We ran r2SCAN+rVV10 on rev-vdW-DF2 geometries on an ordered monolayer of the thiol C6H5F9S (R-SH → RS* + H*, R = 1H,1H,2H,2H-perfluorohexyl, H* on a surface anion) on clean (101) facet of anatase-phase TiO2 (molecular coverage 2.58 nm⁻², 1 per periodic cell) (remark: this kind of calculation missed its lab check; such changes were mostly too negative; protons moved, so the layer isn't quite the equation's product) and found that its work function shift ΔΦ on coating (vacuum-level step, excluding band bending) is -0.60 eV.

We ran PBEsol at r2SCAN's lattice on a defect pair of silicon substituting for arsenic and a vacancy on the arsenic sublattice in ZB AsGa (charge +2, Cs symmetry, local vibrational mode: the 2nd highest of 3) and found that its harmonic mode frequency ω (64-site supercell, Brillouin zone sampled at one point) is 393 cm-1.

We ran r2SCAN + Landauer transport on Zn at the symmetric tilt GB in hcp Ru with boundary plane (11-24) and tilt axis [1-100] (substitutional (Ru replaced), solute loading 3.1 atoms per nm²) (remark: this method missed its lab check on pure metals' clean boundaries; may not be converged) and found that its change in specific resistance relative to the clean grain boundary is -0.060 fΩ m², its RA is 0.683 fΩ m², its average electron reflection coefficient is 54.6 % and its specific Landauer conductance (per unit area) is 0.7995 ×10¹⁵ S/m².

We ran DFT-LDA on anatase TiO2 co-doped with 1 Ga substituting for Ti and 1 interstitial Li per 16 formula units (stress-free, lowest-energy arrangement identified) (remark: the same calculation in r2SCAN+rVV10 missed its lab check; the rutile cell can't hold a distortion that may lower it; these methods wrongly put other TiO2 phases below rutile) and found that its E_rel (rutile reference) is -36.7 meV per formula unit.

When one impact of a neutral 50 eV Ar atom on Si(100)-(2×1):Cl with one Cl per dimer Si atom (incident at 30° from the normal, on a line that passes 1.19 Å from Cl 1.9 Å above the top and 1.03 Å from Si 1.2 Å below the top, slab at 0 K, depths below the host's highest atom, negative above it) is calculated with r2SCAN molecular dynamics (remark: one trajectory, not a mean), the kinetic energy (KE) of the substrate atoms at a simulation time of 340 fs is 13.56 eV and the kinetic energy (KE) of the substrate atoms at a simulation time of 466 fs is 11.12 eV.

We ran r2SCAN on HSE06 geometries on C on O's site next to C on O's site in α-Al2O3 [R-3c] (charge -1, spin 1/2, about C1 symmetry, nucleus: O with 4 Al at 1.83 to 2.10 Å, 3.56 Å from the atom with the most spin) (remark: the sign means little, as η is near 1) and found that its ¹⁷O quadrupolar coupling constant CQ is -1.86 MHz.

When an O vacancy with added H near the interface of amorphous Hf0.5Zr0.5O2 on amorphous SiO2 (0.3 Å into the amorphous Hf0.5Zr0.5O2 from interface 1) is calculated with HISS (remark: one site in one model; the passivant doesn't stay bonded at the defect; includes a wider rearrangement of the stack; the same calculation in HSE06 missed its lab check), the (+3/+1) charge transition level above the a-Hf0.5Zr0.5O2 VBM is 3.14 eV.

We ran PBEsol ΔSCF on r2SCAN geometries on a defect pair of zirconium substituting for aluminum and a vacancy on the aluminum sublattice in w-AlN (charge -2, atom: N with 2 Al at 1.80 Å and 1 Zr at 1.93 Å, 1.9 Å from the defect) (remark: such values missed their lab check) and found that its N 1s binding energy shift with respect to the pristine bulk is -1.96 eV.

We ran ωB97M-V//ωB97X-D3(BJ) on the gas-phase protolysis WH2Cp2 + PH3 → WH2(PH2)Cp + CpH and found that its Eckart κ(T) for the highest transition state at T = 100 °C is 1, its Eckart κ(T) for the highest transition state at T = 200 °C is 1, its Eckart κ(T) for the highest transition state at T = 300 °C is 1 and its Eckart κ(T) for the highest transition state at T = 400 °C is 1.

When a defect pair of nitrogen substituting for oxygen and zinc substituting for indium in cubic In2O3 (charge +2, spin 1, on the In site with 6 O at a mean 2.19 Å, about C1 symmetry, nucleus: Zn with 4 O at 1.98 to 2.10 Å and 1 N at 2.21 Å, part of the defect, 2.21 Å from the atom with the most spin) is calculated with PBEsol on HSE06 geometries (remark: the isotropic part lacks core polarization), the ⁶⁷Zn Fermi contact parameter a is 2.07 MHz and the axial hyperfine parameter b(⁶⁷Zn) (where A∥ = a + 2b) is 2.29 MHz.

When the reaction O-H* + ZrCl4 → O-ZrCl3* + HCl (first ligand exchange) on hydroxylated hexagonal La2O3(0001), with 10.0 OH per nm² (1.20 nm² cell) is calculated with RPBE//r2SCAN+rVV10 (remark: r2SCAN+rVV10 missed its lab check on barriers; a higher saddle may lie on the way), the activation energy referenced to an intermediate is 0.84 eV, the ETS relative to separated reactants is -1.12 eV, the Ea,rev (from an intermediate) is 0.94 eV and the max(Ej − Ei) over all states i and later states j of the reaction path, including the desorbed state is 0.84 eV.

When the displacement of H2O from [Ga(C6H5N3)(H2O)5]³⁺ by C6H5N3 to form [Ga(C6H5N3)2(H2O)4]³⁺ in aqueous solution (ligand, in any protonation state: benzotriazole) is calculated with r2SCAN-D4/SMD//B3LYP-D4 with no outer waters (remark: the same calculation in ωB97M-V/SMD missed its lab check; the method's mean absolute error on like measurements is 10.1 log units), the log10 K_assoc at T = 25 °C is 1.3.

When the etch step (*O)SiF3 + HCOOH(g) → *OH + SiF3(OCHO)(g) (HCOOH breaking the last Si-O back bond; once the site has reacted with 2 HF) on α-cristobalite SiO2 cut along the (101) plane and hydroxylated to 4.9 Q³ Si–OH groups per nm² (1.63 nm² surface cell) is calculated with rev-vdW-DF2//r2SCAN+rVV10 (remark: r2SCAN+rVV10 missed its lab check on barriers; a higher saddle may lie on the way; the saddle covers only a later part of the step; the saddle covers only part of the step; the saddle may be that of another motion), the Ea,rev (from adsorbed products) is 0.49 eV.

We ran HSE06 hybrid DFT on a-In-Ga-Sn-O (In:Ga:Sn = 4:1:1) containing an H_i defect (averaged over 11 sites with 2 In around the site, EF at the CBM, relative to ½H2) (remark: a learned potential made the glass; not checked against measurements) and found that its q = -1 formation energy (hydride-only data for q = -1) is 1.45 eV.

We ran DD-r2SCAN on a defect pair of nitrogen substituting for oxygen and nitrogen substituting for oxygen in monoclinic HfO2 (O sites: CN = 4 to Hf, d_avg = 2.20 Å, and CN = 4 to Hf, d_avg = 2.20 Å, M = 0 μB (q = 0), 1 μB (q = -1), metastable at q = 0) (remark: one charge is never the lowest (negative U); a lower electronic state was found; such values missed their lab check) and found that its E_rel (q = 0, from the q = -1 geometry) is 2.34 eV, its Huang–Rhys factor for lattice relaxation after the charge-state change -1 → 0, evaluated in charge state 0 is 51, its energy of the effective phonon mode at charge 0, 1D configuration coordinate for the 0/-1 transition is 43 meV, its E_rel (q = -1, from the q = 0 geometry) is 3.30 eV, its Huang–Rhys factor for lattice relaxation after the charge-state change 0 → -1, evaluated in charge state -1 is 93 and its energy of the effective phonon mode at charge -1, 1D configuration coordinate for the 0/-1 transition is 33 meV.

We ran r2SCAN on HSE06 geometries on Li on Zr's site in monoclinic ZrO2 [P21/c] (charge -2, spin 1/2, about C1 symmetry, nucleus: Li with 5 O at 1.93 to 2.29 Å, part of the defect, 2.18 Å from the atom with the most spin) (remark: this charge is never the stable one) and found that its ⁷Li Fermi contact coupling A_iso is -2.66 MHz, its anisotropic ⁷Li hyperfine constant b (A∥ = a + 2b) is 2.01 MHz, its quadrupole coupling constant χ(⁷Li) is -0.08 MHz and its atomic spin population (Voronoi partitioning) is -0.004 electrons.

When NO on Ge(100)-(2×1) where every dimer carries one OH on one atom and one H on the other, the OH always on the same side of the row (non-dissociative adsorption, θ = 0.78 nm⁻²) is calculated with HSE06-D3//r2SCAN+rVV10 (remark: not checked against measurements; at best metastable, as a reacted form is lower in r2SCAN+rVV10), the binding energy to the surface (negative if bound) is -0.19 eV.

We ran r2SCAN-D4//ωB97X-D3(BJ) on the gas-phase proton-transfer reaction Al(CH3)3 + CH3CH2OH → Al(CH3CH2O)(CH3)2 + CH4 and found that its ΔH of reaction at 298 K is -150.5 kJ mol⁻¹.

When a Ga atom (bonded to 4 O; 3.82 Å from the defect) at an O vacancy (charge 0; the missing O was bonded to 2 Ga and 1 Zn; nearest metals Zn at 1.3 Å, Ga at 1.6 Å, Ga at 2.8 Å, Ga at 3.2 Å and Ga at 3.5 Å) in gallium zinc oxide (amorphous, 2 Ga per 1 Zn) is calculated with LAK on r2SCAN geometries (remark: such values missed their lab check; a learned potential made the glass; includes a lasting rearrangement of the glass), the ⁷¹Ga NMR quadrupolar coupling parameter C_Q is -12.7 MHz.

When a defect pair of magnesium substituting for silicon and silicon on the carbon site in 4H-CSi [P6_3mc] (4H polytype, charge +1, spin 1/2, on the hexagonal site of Si and the quasi-cubic site of C, about Cs symmetry, nucleus: Si with 4 C at 1.88 to 1.89 Å, 5.0 Å from the atom with the most spin, mean of 2 alike) is calculated with PBEsol on HSE06 geometries (remark: this charge is never the stable one), the atomic spin population (Voronoi partitioning) is 0.014 electrons.

When strontium substituting for gallium in α-GaN (charge 0, spin 1/2, about Cs symmetry, nucleus: Ga with 4 N at 1.93 to 1.95 Å, 3.29 Å from the atom with the most spin) is calculated with DD-PBE0 on HSE06 geometries (remark: the isotropic part lacks core polarization), the isotropic hyperfine parameter a(⁶⁹Ga) is -7.28 MHz and the dipolar hyperfine coupling T(⁶⁹Ga) (A∥ = A_iso + 2T) is 0.55 MHz.

When Mn_Si at the coincidence-site interface between C54 TiSi2(001) and wz-AlN(000-1) terminated by N (substituting on the most open Si site, one solute atom per 0.79 nm², matched at 4:9 surface cells, rotated by 0.1°, AlN strained by 2.5% and 1.9%, with a the shortest axis and c the longest) is calculated with r2SCAN meta-GGA (remark: not checked against measurements; an idealized interface, with no sites tried inside the AlN), the energy change on moving the solute from a substitutional site in bulk TiSi2 to the segregation site is -1.04 eV.

When palladium substituting for zinc in B4 OZn (defect conc. 1E20/cm3, q = +1, 3 unpaired e⁻, excl. free-carrier scattering) is calculated with HSE06 (partly with r2SCAN force constants) + T-matrix and Boltzmann transport (remark: the same calculation in r2SCAN missed its lab check on dopants that give free carriers; the defect's scattering is probably a little low; leaves out scattering by the defect's spin or reorientation), the phonon thermal conductivity normal to the c-axis at 300 K is 39.1 W/m·K and the κph(300 K) along c is 39.9 W/m·K.

When an O atom (neighbours Zn at 1.92 Å (which has 3 O), In at 2.07 Å (6 O), In at 2.14 Å (4 O); 2.65 Å from the defect) at an O vacancy with one H 2.2 Å away (charge -1; as H on metal; the missing O was bonded to 2 In and 1 Ga; the metals nearest to the vacant site are In at 1.4 Å, In at 1.9 Å, Ga at 2.9 Å, Zn at 3.0 Å and Ga at 3.1 Å) in a-InGaZnO4 at a low density of 5.53 g/cm³ is calculated with LAK ΔSCF on r2SCAN geometries (remark: not checked against measurements; a learned potential made the glass; it may ionize in a larger cell; metals trap two of the electrons, and in HSE06 such forms are almost never as stable as charge +1; without the cell's charged background, about 0.2 eV higher per unit of positive charge), the O 1s core-level binding energy shift relative to the O average in the defect-free film is -1.01 eV.